First-principles data

amorphous InGaZnO4 (cooled at 270 K/ps), O atom (bonded to 1 Ga and 2 Zn at 1.77 to 1.91 Å), defect-free, quenched sample 5 | HSE06 on r²SCAN geometries (remark: such values missed their lab check; a learned potential made the glass) | ¹⁷O C_Q: 4.25 MHz